First-principles data

r2SCAN+U run on tapiolite-(Mn) (MnO6Ta2), at 600 kelvin finished: lattice contribution to the thermal conductivity along a within one grain of size 100 nm = 3.0 W m-1 K-1, κ_L along b in a single 100 nm grain = 3.0 W m-1 K-1, lattice thermal conductivity along the c axis within a single 100 nm grain = 2.6 W m-1 K-1
r2SCAN+rVV10 and r2SCAN run on Ag2BaGeS2Se2 in C2, monoclinic finished: band center of the strongest IR absorption = 379 cm-1, IR intensity of the most intense mode = 353 km/mol, total IR intensity = 1602 km/mol, highest infrared-active longitudinal optical mode frequency = 398 cm-1
r2SCAN+rVV10 run on Sr5P3F in P63/mcm finished: energy above the hull (EAH) = 0.0 meV atom⁻¹, atomisation energy per atom = 4.16 eV atom⁻¹, D_calc = 4.02 g cm⁻³
r2SCAN run on GaLiS2 in Pna2_1, orthorhombic finished: specific heat c_v at 298 K = 0.613 J/(g K)